{"compound": "Nb2WVO8 (niobium tungsten vanadium oxide)", "space_group": "No. 47", "method": "PET-OMat-S (machine-learned potential)", "remark": "doubtful: it relaxed to a cell whose proportions differ from the given one's by over 8%", "lowest optical phonon at the zone centre (negative if imaginary) [cm⁻¹]": -157.7}
{"compound": "I2K4O", "space_group": "No. 139", "system": "(100)-plane biaxial strain: -2%", "method": "PET-OMat-S+D3(BJ) (machine-learned potential)", "energy relative to the unstrained cell [meV/atom]": 3.487, "mean in-plane stress, positive in tension [GPa]": -0.865}
{"compound": "Cu-Ag-In compound Cu2Ag5In3", "space_group": "No. 6", "system": "(001) plane strained biaxially by +3%, remaining dimensions unchanged", "method": "DFT (LDA)", "density of states within about 0.2 eV of the Fermi level [states/eV per atom]": 0.338}
{"compound": "GaIn2SSe2", "system": "2D slab, uniaxial Δa/a0 = +0.75%, with a the shortest lattice vector", "method": "DFT-PBEsol", "ionization energy [eV]": 6.04}